Computed values

* GaAlNAs [P3m1], at 9 GPa: TM electronic DOS in a window of about ±0.2 eV centered on the Fermi energy 0.131 states/eV per atom